Y(SeH)2Br (P21/m) by r2SCAN => bulk modulus B 17 GPa
Ru2VGe(331) slab (Fm-3m) by r2SCAN => work function φ 4.30 eV
Al16CrSn7O32 (Cm) by r2SCAN => bulk modulus B 75 GPa
Zr5O2 (C2/c) by PBEsol => shear modulus G 78 GPa, Young modulus 199 GPa